Computed values

Formula  Case  Method  Lattice constant a [Å]  Mean distance from the doped site to its 12 nearest neighbours [Å]  Change in volume per atom [%]
L12 FePd3  Ca dopant on a Pd site (Ca_{Pd}), 1 out of 24  r2SCAN  3.888  2.825  2.099